[HSE06] HfZr2C3(001) surface in I4/mmm, tetragonal, thickness t = 13.9 Å: average DOS within approximately ±0.2 eV of the Fermi level = 0.095 states/eV per atom
[r2SCAN] HfMn2P2, thin film exposing the (100) face, film thickness ~8 Å, plane indexed on the ordered lattice, Re replacing the outermost Mn atoms: average DOS within approximately ±0.2 eV of the Fermi level = 0.658 states/eV per atom
[PBEsol] MgZrPdAg in F-43m, cubic: average DOS within approximately ±0.2 eV of the Fermi level = 0.773 states/eV per atom, mean Fermi velocity ⟨vF⟩ = 4.016 10⁵ m/s, VRH shear modulus G = 34.25 GPa, E_Hill = 93.74 GPa, C11 = 148.1 GPa, C12 = 104.0 GPa
[HISS] Mn4GaAl in Cmmm, (100) surface, 5.8 Å film: average DOS within approximately ±0.2 eV of the Fermi level = 0.282 states/eV per atom, largest local magnetic moment (spin contribution) = 4.040 μ_B
[r2SCAN] nickel monosilicide (NiSi) in Pmmn, orthorhombic, (001) slab, thickness t = 9.4 Å: average DOS within approximately ±0.2 eV of the Fermi level = 0.397 states/eV per atom
[PBEsol] Ca6IrAg5(100) surface in Cmmm, orthorhombic, thickness t = 7.6 Å (remark: doubtful): average DOS within approximately ±0.2 eV of the Fermi level = 0.468 states/eV per atom
[HSE06+D3(BJ)] TiSnSe2Te2 in P2/m, monoclinic, nanosheet, 1-layer slab (remark: doubtful: the k-mesh, or the interpolation on it, may be too coarse): average DOS within approximately ±0.2 eV of the Fermi level = 0.179 states/eV per atom
[r2SCAN] AgSn2Bi(001) surface in Cmcm, orthorhombic, thickness t = 4.3 Å: average DOS within approximately ±0.2 eV of the Fermi level = 0.335 states/eV per atom
[r2SCAN+rVV10] Sc4Ru3Fe in I4/mmm, tetragonal: average DOS within approximately ±0.2 eV of the Fermi level = 0.591 states/eV per atom, spin polarisation near the Fermi level = -12.33 %, largest local magnetic moment (spin contribution) = 2.804 μ_B
[r2SCAN+rVV10] BaFeRhAs2(100) surface in I-4m2, tetragonal, thickness t = 4.0 Å (remark: doubtful): average DOS within approximately ±0.2 eV of the Fermi level = 0.588 states/eV per atom, spin polarisation near the Fermi level = -36.12 %
[r2SCAN] Hf2PdCu2(100) surface in P4/mbm, tetragonal, thickness t = 10.2 Å: average DOS within approximately ±0.2 eV of the Fermi level = 0.726 states/eV per atom
[HISS] Hf2IrPd, thin film exposing the (001) face, thickness ≈ 9 Å, indices referred to the ordered cell: average DOS within approximately ±0.2 eV of the Fermi level = 0.523 states/eV per atom